Simulation summary

Formula & Space group & Case & Method & Remark & Result \\
\hline
amorphous Al2O3 surface with OH at an areal density of 7.2 nm⁻² & - & N atom (bonded to C and Mo; accepting an H bond from O; one of 2 alike) of intact adsorbed Mo(NtBu)2(NMe2)2, at a coverage of 0.45/nm² & r²SCAN ΔSCF on r²SCAN+rVV10 geometries & not checked against measurements; one small patch, and a learned potential made the glass; the surface is metastable, as it has a lower form; at best metastable, as a reacted form is lower; a bond of the surface opens & core-level N 1s binding-energy shift (relative to N bonded to C and Mo in gaseous Mo(NtBu)2(NMe2)2) 0.77 eV; initial-state part of the N 1s shift (relative to N bonded to C and Mo in gaseous Mo(NtBu)2(NMe2)2) 1.38 eV; final-state (screening) part of the N 1s shift (relative to N bonded to C and Mo in gaseous Mo(NtBu)2(NMe2)2) -0.61 eV \\
bare Cu(111) & - & N atom (bonded to 2 C and Si, and to Cu of the surface) of intact adsorbed SiH2(NEt2)2, coverage 0.67 per nm² & PBEsol ΔSCF on r²SCAN+rVV10 geometries & not checked against measurements & core-level N 1s binding-energy shift (relative to N bonded to 2 C and Si in gaseous SiH2(NEt2)2, after adding the adsorbate-free surface's work function) -0.03 eV \\
bare GaAs(110) surface & - & N atom (bonded to 2 C and Hf, and to Ga of the surface) of intact adsorbed HfCp(NMe2)3, at a coverage of 0.74/nm² & PBEsol ΔSCF on r²SCAN+rVV10 geometries & not checked against measurements & nitrogen 1s core-electron binding-energy shift relative to N bonded to 2 C and Hf in gaseous HfCp(NMe2)3, averaged over 3 such atoms 0.52 eV \\
wurtzite GaN & P63mc & F on N's site next to Li on Ga's site, charge 0, atom: N with 3 Ga at 1.88 to 1.90 Å and 1 Li at 1.97 Å, 2.0 Å from the defect & HSE06 ΔSCF on r²SCAN geometries & such values missed their lab check & ΔE_B(N 1s) relative to the perfect crystal -1.08 eV \\
clean β-Si3N4(0001) slab & - & N atom (in C6H17N2Si; bonded to 2 C and Si, and to Si of the surface; N-C 1.50 Å, N-Si 2.06 Å, N-surface Si 1.81 Å) of reacted SiMe2(NMe2)2 (split into C6H17N2Si (on N and Si) and H (on N)), at a coverage of 0.67/nm² & PBEsol ΔSCF on r²SCAN+rVV10 geometries & not checked against measurements; the surface is metastable, as it has a lower form; other products may be lower & nitrogen 1s core-level shift (CLS) vs. the N atom with 2 C and one Si as nearest neighbours in the free SiMe2(NMe2)2 molecule 2.07 eV \\
amorphous HfO2 surface with OH at an areal density of 6.7 nm⁻² & - & N atom (in a molecule with no bond to the surface; bonded to H and 2 Si; accepting an H bond from O, donating an H bond to O) of intact adsorbed SiMe3(NHSiMe3), at a coverage of 0.84/nm² & HSE06 ΔSCF on r²SCAN+rVV10 geometries & not checked against measurements; one small patch, and a learned potential made the glass & N 1s core-level shift relative to N bonded to H and 2 Si in gas-phase SiMe3(NHSiMe3) -0.47 eV \\
(010)-oriented monoclinic HfO2 between two (001)-oriented TiN electrodes with O added at an areal density of 3.7 nm⁻² & - & N atom (bonded to 5 Ti at 2.09 to 2.27 Å and 1 La at 2.87 Å; bonded to the added La; in the electrode's outer plane) at La on Hf's site (2.8 Å into the monoclinic HfO2(010) from the electrode's outer plane) in a stack & LAK ΔSCF on r²SCAN geometries & atoms' shifts narrowly missed their lab check; one small model of the interface & N 1s core-level shift relative to the same atom in the defect-free structure 0.12 eV \\
bare, unpassivated (-111) surface of the monoclinic polymorph of ZrO2 & - & N atom (bonded to 2 N, and to Zr of the surface) of intact adsorbed benzotriazole, at a coverage of 0.75/nm² & PBEsol ΔSCF on r²SCAN+rVV10 geometries & not checked against measurements; less sure, as electrons probably drifted into a level that the hole pulls down & core-level N 1s binding-energy shift (relative to N bonded to 2 N in gaseous benzotriazole) 0.65 eV \\
bare (010) surface of NiSi (space group Pnma, b < a and b < c) & - & N atom (bonded to 2 C and Zr, and to Si of the surface; one of 2 alike) of intact adsorbed Zr(NEtMe)4, at a coverage of 0.44/nm² & r²SCAN ΔSCF on r²SCAN+rVV10 geometries & not checked against measurements; the thin slab distorts; the surface is metastable, as it has a lower form; partly dissociated, with a bond stretched by over 18% & core-level N 1s binding-energy shift (relative to N bonded to 2 C and Zr in gaseous Zr(NEtMe)4, after adding the adsorbate-free surface's work function) 0.96 eV; initial-state part of the N 1s shift (relative to N bonded to 2 C and Zr in gaseous Zr(NEtMe)4, after adding the adsorbate-free surface's work function) 2.85 eV; final-state (screening) part of the N 1s shift (relative to N bonded to 2 C and Zr in gaseous Zr(NEtMe)4, after adding the adsorbate-free surface's work function) -1.89 eV \\
Si3N4/Al0.25Ga0.75N (polar faces) & - & N atom (bonded to 3 Si at 1.65 to 1.71 Å; 4.6 Å from the defect's centre; 3.7 Å into the amorphous Si3N4 from the interface at the N face (000-1) of Al0.25Ga0.75N) at an N vacancy (charge -1; 0.8 Å into the Al0.25Ga0.75N from the interface at the N face (000-1) of Al0.25Ga0.75N) in a stack & PBEsol ΔSCF on HSE06 geometries & atoms' shifts narrowly missed their lab check; one small model of the interface & N 1s core-level shift relative to the same atom in the defect-free structure -0.33 eV; initial-state N 1s binding energy shift relative to the same atom in the defect-free structure -0.32 eV; ΔE_B^final(N 1s), screening term only, vs. the same atom without the defect -0.01 eV \\
h-BN & P63/mmc & B on N's site next to C on N's site, at the measured lattice, charge -1, atom: N with 3 B at 1.40 to 1.45 Å, 2.6 Å from the defect & r²SCAN ΔSCF & such values missed their lab check & ΔE_B(N 1s) relative to the perfect crystal -1.64 eV; initial-state term of ΔE_B(N 1s) (defective minus perfect crystal) -1.57 eV; screening contribution to the N 1s binding-energy shift with respect to the pristine crystal -0.07 eV \\
amorphous InGaZnO4 surface with OH at an areal density of 6.9 nm⁻² & - & N atom (bonded to H, C and Si, and to Ga of the surface) of intact adsorbed SiH2(NHtBu)2, at a coverage of 0.43/nm² & PBEsol ΔSCF on r²SCAN+rVV10 geometries & not checked against measurements; one small patch, and a learned potential made the glass; the surface is metastable, as it has a lower form; a bond of the surface opens & core-level N 1s binding-energy shift (relative to N bonded to H, C and Si in gaseous SiH2(NHtBu)2) 0.06 eV \\